First-principles data

According to PBEsol on HSE06 bands with spin–orbit coupling, TeO3 (P6322) has an orientation-averaged electron mobility at room temperature of 345.9 cm²/(V s), a basal-plane electron mobility at room temperature of 355.1 cm²/(V s) and an electron mobility along the c axis at room temperature of 327.3 cm²/(V s).
According to PBEsol on HSE06 bands with spin–orbit coupling, HfGeO4 (Cmmm) (+1% isotropic strain within the (001) plane) has an orientation-averaged electron mobility at room temperature of 208.7 cm²/(V s), an average electron mobility in the strained plane at room temperature of 174.3 cm²/(V s) and a mobility of electrons along the normal to the strained plane at room temperature of 277.5 cm²/(V s).
According to PBEsol on HSE06 bands with spin–orbit coupling, BeS (P42/mnm) (+0.5% [001] uniaxial strain) has an orientation-averaged electron mobility at room temperature of 381.3 cm²/(V s), a μ_e along the stress axis at room temperature of 341.1 cm²/(V s), a μ_n (⊥ stress, avg., 300 K) of 401.4 cm²/(V s), a μ_h (300 K, directional average) of 107.9 cm²/(V s), a μ_p (∥ stress, 300 K) of 83.78 cm²/(V s) and an average hole mobility perpendicular to the stress at room temperature of 120.0 cm²/(V s).
According to PBEsol on HSE06 bands with spin–orbit coupling, AlGa2P3 (P3m1) (+1% isotropic strain within the (0001) plane) has an orientation-averaged electron mobility at room temperature of 291.4 cm²/(V s), an average electron mobility in the strained plane at room temperature of 323.3 cm²/(V s), a mobility of electrons along the normal to the strained plane at room temperature of 227.7 cm²/(V s), a μ_h (300 K, directional average) of 269.9 cm²/(V s), a mean in-plane hole mobility at room temperature (plane of strain) of 116.0 cm²/(V s) and a hole mobility perpendicular to the strained plane at room temperature of 577.7 cm²/(V s).